DFT results

We ran HSE06 on NF3 (nitrogen(III) fluoride) (#203) and found that its calculated Eg (direct) is 9.04 eV. We ran HSE06 on ScRuNOF6 (Aea2) and found that its calculated Eg (direct) is 3.21 eV.